Q: What does DFT (r2SCAN) give for W on Ga's site in GaAl7N8 [Cm] (an ordered alloy) (remark: this charge state isn't settled)?
A: The Bader charge of the W atom (defect charge 0) is 1.53 e.

Q: What does r2SCAN ΔSCF on r2SCAN+rVV10 geometries give for a surface Ru atom (bonded to 9 Ru, and to Cl of the adsorbate; level with the adsorbate-free surface's top heavy atom; one of 5 alike) beside the adsorbed product of the step SiH2Cl* → SiH2* + Cl* (earlier: SiH2Cl2 dissociates at its bond to Cl) on bare Ru(0001) (coverage 0.99 per nm²) (remark: its lab check passed, but had no case like this; two H had left the Si atom beforehand, which the equation doesn't show; the product may have lower forms)?
A: The core-level Ru 3d5/2 binding energy (from the Fermi level, calibrated to one measured line) is 279.72 eV, the core-level Ru 3d5/2 binding-energy shift (relative to the substrate's own line) is -0.27 eV, the initial-state part of the Ru 3d5/2 shift (relative to the substrate's own line) is -0.22 eV and the final-state (screening) part of the Ru 3d5/2 shift (relative to the substrate's own line) is -0.05 eV.

Task: estimate the rev-vdW-DF2 result for the transition state for diffusion of H into the Ru/Si-terminated CsCl-type RuSi(110) surface (H coverage 1.4 atoms/nm², between the most stable surface site and the most stable subsurface site up to 2.15 Å deep).
Answer: vibrational frequency of H in the fixed host (lower of two modes across the path) 353 cm⁻¹ and vibrational frequency of H in the fixed host (higher of two modes across the path) 996 cm⁻¹

Task: estimate the harmonic transition-state theory on r2SCAN+rVV10//rev-vdW-DF2 result for SiH2I2* → SiH2I* + I* on the Si-terminated TaSi2(10-12) surface (remark: the same calculation in rev-vdW-DF2 missed its lab check on barriers; it probably has a faster way to split).
Answer: log10 of the forward rate constant in s⁻¹ (200 °C) 11.6, log10 of the forward rate constant in s⁻¹ (300 °C) 11.6, log10 of the forward rate constant in s⁻¹ (400 °C) 11.7 and log10 of the reaction probability per collision from the gas (300 °C) 0.0

Q: What does B2GP-PLYP-D3(BJ)//ωB97X-D3(BJ) give for gaseous SbOBr2 (name: dibromooxoantimony) (remark: not checked against measurements)?
A: The adiabatic ionization energy (the cation is rearranged) is 8.66 eV, the vertical electron affinity is 3.81 eV, the adiabatic electron affinity is 4.27 eV and the anion vertical detachment energy is 4.60 eV.

Q: What does ωB97M-V//ωB97X-D3(BJ) give for the abstraction reaction WF6 + H → WF5 + HF in the gas phase (remark: this method missed its lab check on activation energies; strong spin-orbit coupling is left out)?
A: The activation enthalpy at 298 K (from separated reactants, doublet path) is 67.7 kJ/mol.

Task: estimate the DFT (r2SCAN) result for aluminum-site zinc (ZnAl) in B2 ruthenium aluminide [Pm-3m] (remark: not checked against measurements).
Answer: relaxation volume 0.1 Å³, slope of the formation energy with tensile biaxial strain in the (001) plane -1 meV/% and slope of the formation energy with tensile strain under uniaxial stress along [100] 0 meV/%

Task: estimate the DFT (r2SCAN) result for a Zn atom (bonded to 4 O; 2.59 Å from the defect) at interstitial H (charge -1; as a hydroxyl; nearest metals Zn at 2.4 Å, Zn at 2.6 Å, Zn at 2.7 Å, Zn at 2.7 Å and Zn at 2.9 Å) in amorphous In-Zn oxide (In:Zn = 1:1) (remark: not checked against measurements; a learned potential made the glass; it may ionize in a larger cell; metals trap two of the electrons, and in HSE06 such forms are almost never as stable as charge +1; includes a lasting rearrangement of the glass; without the cell's charged background, about 0.2 eV higher per unit of positive charge; with the core hole its sign may differ).
Answer: initial-state Zn 1s binding-energy shift (relative to its element's mean in the defect-free film) 0.17 eV and initial-state Zn 1s binding-energy shift (relative to the same atom without the defect) -0.05 eV

Q: What does ωB97M-V//ωB97X-D3(BJ) give for GaBr2⁻(g) → GaBr⁻(g) + Br(g) (remark: not checked against measurements)?
A: The dissociation energy at 0 K is 4.31 eV.

Task: estimate the r2SCAN on HSE06 geometries result for nitrogen in an interstitial position (N_i) in diamond (carbon) (charge 0, spin 1/2, about C2v symmetry, nucleus: C with 4 C at 1.52 to 1.55 Å, 2.47 Å from the atom with the most spin, mean of 2 alike) (remark: in a test radical the isotropic part was over 25% off the all-electron value).
Answer: isotropic ¹³C hyperfine coupling a 10.1 MHz and axial ¹³C hyperfine coupling b (A∥ = a + 2b) 1.17 MHz

Q: What does PBEsol ΔSCF on r2SCAN+rVV10 geometries give for a C atom (bonded to 3 H and C; 0.4 Å above the adsorbate-free surface's top heavy atom) of intact adsorbed SiMe3(NEt2) on dried amorphous SiO2, with strained, exposed Si and 1.4 free OH per nm² (coverage 0.69 per nm²) (remark: its lab check passed, but had no case like this; one small patch, and a learned potential made the glass; the surface is metastable, as it has a lower form)?
A: The core-level C 1s binding energy (from the vacuum level of the adsorbate-free surface, calibrated to one measured line) is 290.44 eV.

Q: What does rev-vdW-DF2//r2SCAN+rVV10 give for BuNH2 adsorbed on Si0.5Ge0.5(100)-(2×1), with one H on each dimer atom (adsorbed as the whole molecule, 0.82 per square nanometre) (remark: not checked against measurements; one random arrangement of the alloy)?
A: The adsorption energy (negative if bound) is -0.39 eV.

Task: estimate the ωB97M-V//ωB97X-D3(BJ) result for the gas-phase dissociation Rh(acac)(C4H6)⁺ → Rh(acac) + 1,3-C4H6⁺ (acac: acetylacetonato, ligand: butadiene) (remark: not checked against measurements; a ground state's spin is unsure; spin-contaminated).
Answer: dissociation energy at 0 K 4.45 eV

Task: estimate the DFT-LDA result for rutile TiO2 with 1 Al for Ti and 1 Ta for Ti in 8 formula units (lowest arrangement found, (101) film clamped to the lattice of IrO2, space group P1) (remark: not checked against measurements; for one orientation of the dopants).
Answer: strain energy relative to the stress-free cell 8.8 meV per formula unit, mean in-plane stress (positive if tensile) -3.1 GPa, strain imposed on the film's plane through the basal lattice constant (positive if tensile) -2.44 % and strain imposed on the film's plane through lattice constant c (positive if tensile) 7.20 %

Q: What does r2SCAN on HSE06 geometries give for hafnium-site chromium (CrHf) in monoclinic hafnium oxide (charge -1, spin 3/2, about C1 symmetry, nucleus: O with 3 Hf at 2.07 to 2.12 Å, 2.75 Å from the atom with the most spin)?
A: The quadrupole coupling eQVzz/h of ¹⁷O is 2.00 MHz and the net spin on the atom (in its Voronoi cell) is 0.017 electrons.

Task: estimate the CCSD(T)//ωB97X-D3(BJ) result for the formation of the SiF2Cl⁺/Br⁻ ion pair in electron collisions with free SiF2ClBr molecules (remark: not checked against measurements).
Answer: thermochemical threshold energy at 0 K 9.41 eV

Task: estimate the B3LYP-D4/C-PCM result for the intermediate in the aqueous cleavage of the Si-N bond of Si(OH)2-NH in the ring Si(OH)2NH(SiH2NH) (a cluster model of silicon nitride) by F⁻ (3 further explicit waters, etchant at 1 mol/L, associative path; at this point: adduct).
Answer: Si-N distance (bond to the leaving group) 1.897 Å, Si-F distance (new bond) 1.732 Å and angle between the new bond and the bond to the leaving group 173 degrees

Q: What does rev-vdW-DF2 give for SiCl2N(CH3)2 adsorbed on Ni-terminated δ-Ni2Si(100) (axes b < a < c) (remark: this method missed its lab check)?
A: The formation energy (against CH4(g), NH3(g), SiH4(g), HCl(g) and H2(g)) is -2.25 eV.

Task: estimate the PBEsol on r2SCAN+rVV10 geometries result for a w-AlN(0001) capacitor with SrO-terminated SrIrO3(001) electrodes under short-circuit boundary conditions (8 cation layers in the film, cubic perovskite-type SrIrO3 strained to the film's in-plane lattice, sharp-interface monodomain model) (remark: the same calculation in r2SCAN+rVV10 missed its lab check; an electrode reconstructed; carriers spilled into the film in r2SCAN+rVV10, so barriers and fields reflect a pinned band edge, not the interface; includes any change in the interface's bonding).
Answer: change in the electron barrier on polarization switching (pointing away from the electrode minus toward it) 2.75 eV

Task: estimate the scalar-relativistic Hartree-Fock result for a free pair of neutral manganese and tellurium atoms (lowest-energy state found, separate α and β spatial orbitals) (remark: unlike r2SCAN's).
Answer: net number of unpaired spins (0.35 Å apart) 3, net number of unpaired spins (0.8 Å apart) 3, net number of unpaired spins (1 Å apart) 1 and net number of unpaired spins (1.2 Å apart) 5

Q: What does DFT (r2SCAN) give for interstitial C in monoclinic ZrO2 [P21/c] (charge +4)?
A: The Bader charge of O (one atom 4.6 Å from the defect's centre) is -1.33 e.

Q: What does DFT (PBEsol) give for the band of the Hf-N stretch of N bonded to two C and Hf (mixed with the skeletal bend at CH2 bonded to C and N; the 3rd highest in wavenumber of 3 such; one mode per cell) at the reacting site after the step O-H* + Hf(NEtMe)4 → O-Hf(NEtMe)3* + HNEtMe on germanium (100)-(2×1) surface with one OH group and one hydrogen atom per dimer and the groups lined up on one side of the row (supercell cross-section 1.3 nm²) (remark: not checked against measurements; the product may have lower forms)?
A: The infrared intensity (per cell, field normal to the surface) is 0.1 km/mol.

Task: estimate the optB88-vdW//rev-vdW-DF2 result for atomic O adsorbed on Rh(111) precovered with 1.3 (Cp) per nm² (1.57 nm² cell) (remark: the same calculation in rev-vdW-DF2 missed its lab check on clean surfaces; the clean surface's cell may differ in width).
Answer: change in adsorption energy from the clean surface (positive if weaker) -0.01 eV

Q: What does r2SCAN ΔSCF on HSE06 geometries give for the mean line of the regular O atoms inside the amorphous SiO2 on the channel's lower face in a stack of Al2O3 on SiO2/Si(001) (remark: one small model of the interface; includes this model's interface dipole)?
A: The core-level O 1s binding-energy shift (relative to the mean line inside the amorphous SiO2 on the channel's upper face) is -0.24 eV.